Computed values

compound, symmetry, case, functional, remark, result, measured
layered hexagonal (held flat) GaN with Sc on 50% of the cation sites, -, "clamped to the wurtzite phase's (0001) plane at +3% biaxial strain, one quasi-random Ga24Sc24N48 cell", PBEsol, not checked against measurements, lattice constant a 3.482 Å; lattice constant c 4.537 Å, -
polar orthorhombic (Pca21) ZrO2 with Gd on 6.25% of the cation sites and F on 3.12% of the anion sites, -, "stress-free, one quasi-random Zr30Gd2O62F2 cell", r2SCAN+rVV10, not checked against measurements, lattice constant a 5.293 Å; lattice constant b 5.088 Å; lattice constant c 5.113 Å, -
"silicon-doped HfO2 in the polar Pca2_1 phase, Si on 6.25% of cation sites", -, "(001) film, +1% epitaxial strain, one Hf30Si2O64 SQS supercell", PBEsol, not checked against measurements; the polar phase is strongly distorted, lattice constant a 5.317 Å; lattice constant b 5.038 Å; lattice constant c 4.994 Å, -
zinc-blende InAs, F-43m, -, HSE06 (as a correction to r2SCAN forces), -, lattice constant a 6.109 Å, a = 6.06 Å (unstrained)
Ruddlesden-Popper phase Ca4Hf3O10, -, "cell and ions fully relaxed at 0 GPa, P21/c, Ruddlesden-Popper prototype axes ordered a ≤ b", r2SCAN+rVV10, the Ruddlesden-Popper cell can't hold tilts that may lower it, lattice constant a 3.997 Å; lattice constant b 3.997 Å; lattice constant c 27.809 Å; volume per formula unit 221.98 Å³, -
rutile-structured TiO2 with 1 lead substituted for titanium and 2 interstitially incorporated hydrogen per 8 formula units, -, "lowest-energy config. found, stress = 0, SG Cm, ideal rutile axes, a ≤ b", LDA, not checked against measurements, lattice constant a 4.598 Å; lattice constant b 4.931 Å; lattice constant c 3.008 Å; volume per formula unit 33.94 Å³; largest deviation of a cell angle from 90° 5.5 degrees, -
B3-type ZnO with Be at 33.3% cation-site occupancy, -, "fully relaxed Zn32Be16O48 supercell, one special quasi-random structure", LDA, not checked against measurements, lattice constant a 4.240 Å, -
B3-type GaN with Y at 8.33% cation-site occupancy, -, "fully relaxed Ga44Y4N48 supercell, one special quasi-random structure", r2SCAN, not checked against measurements, lattice constant a 4.561 Å, -
anatase-phase TiO2 in which silicon replaces 2 of the titanium atoms in 8 formula units, -, "one quasirandom arrangement, vanishing stress tensor, sp. gr. C2/m, ideal anatase crystal axes labeled so that a ≤ b", r2SCAN+rVV10, not checked against measurements, lattice constant a 3.697 Å; lattice constant b 3.697 Å; lattice constant c 9.302 Å; volume per formula unit 31.78 Å³; largest deviation of a cell angle from 90° 0.2 degrees, -
rs-AlN with 8.33 cation% Sc, -, "fully relaxed Al44Sc4N48 supercell, one special quasi-random structure", r2SCAN, -, lattice constant a 4.086 Å, -
Zr5CuSb3, "P6_3/mcm, hexagonal", -, r2SCAN, -, lattice constant a 8.613 Å; lattice constant c 5.823 Å, "a = 8.526, c = 5.786 Å (Hf5Sn3Cu type)"
"Ca and Si co-doped wurtzite AlN (12.5% and 12.5% of cation sites, respectively)", -, "fully relaxed Al36Ca6Si6N48 supercell, one special quasi-random structure", PBEsol, not checked against measurements, lattice constant a 3.172 Å; lattice constant c 5.053 Å, -